First-principles data

crystal & system & functional & remark & surface-normal component of the infrared intensity per cell [km/mol] \\
\hline
Si(001)-2×1 with adsorbed H on all spectator sites & band of the wag of BH2 bonded to Ge and Si (mixed with the Ge-B stretch of BH2 bonded to Ge and Si; bend of SiH bonded to B and two Si; the lower in wavenumber of 2 such; one mode per cell) at the reacting site after the step BH3(g) → BH2* + H* (at the two atoms of one dimer (bare Si and bare Ge)), in-plane cell area of 2.4 nm² & GGA-PBEsol & not checked against measurements; the product may have lower forms & 0.6 \\
amorphous SiO$_2$ surface model (OH coverage = 4.1 nm⁻²) & band of the bend of OH bonded to Si (mixed with the Si-O stretch of OH bonded to Si; the higher in wavenumber of 2 such; 2 modes per cell) at the reacting site before the step O-H* + O-MoCl4* → (O)2MoCl3* + HCl (earlier: MoCl5 binds at O-H and loses Cl as HCl), in-plane cell area of 1.5 nm² & r2SCAN+rVV10 & not checked against measurements; one small patch, and a learned potential made the glass & 25 \\
β-Si$_3$N$_4$(0001) covered with NH$_2$ (6.0 nm⁻²) and NH (6.0 nm⁻²) & band of the symmetric C-H stretch of CH3 bonded to N (one mode per cell) at the reacting site after the step N-H* + SiMe2(NMe2)2 → N-SiMe(NMe2)2* + CH4, in-plane cell area of 1.5 nm² & GGA-PBEsol & not checked against measurements; the product may have lower forms & 31 \\
OH/H$_2$O-terminated AlN(0001) (3:1 ratio, all surface Al atoms capped) & band of the bend of OH bonded to Al (mixed with the Al-O stretch of OH bonded to Al; torsion of OH2 bonded to Al; the lower in wavenumber of 2 such; 7 modes per cell), in-plane cell area of 1.0 nm² & GGA-PBEsol & not checked against measurements; the slab has an unscreened polarization field & 320 \\